Calculated properties

At the PBE level, cubic VBaO3 shows a mean atomic volume of 12 A^3/atom.